Task: estimate the PBEsol on r2SCAN geometries result for the recoil ejection of SiF2 from the surface of clean Si(100)-p(2×2) buckled-dimer surface after addition of 5.1 HF per nm² (SiF2 group with 2 Si–Si bonds to the solid and its Si at 1.37 Å below the outermost atom, launched as a whole along the outward normal, 1.18 nm² surface cell, T = 0 K) (remark: the same calculation in r2SCAN missed its lab check on differences between elements' cohesive energies).
Answer: single-point removal energy of neutral SiF2 with no geometry optimization 3.43 eV